We ran DD-r2SCAN on technetium on the hafnium site in monoclinic hafnium dioxide (total magnetization (μB): 2 for q = +1, 3 for q = 0) (remark: such values missed their lab check) and found that its emission width at 0 K (electron capture at charge +1) is 0.61 eV. When zinc on the silicon site in β-silicon nitride (total magnetization (μB): 1 for q = -1, 0 for q = -2) is calculated with DD-r2SCAN (remark: such values missed their lab check), the emission width at 0 K (electron capture at charge -1) is 0.66 eV and the emission width at 0 K (hole capture at charge -2) is 0.59 eV.